DFT results

* SnCd$_4$Se$_5$ [I$\bar{4}$, No. 82], +2% biaxial strain in the (001) plane: LDA volume 30 Å³/atom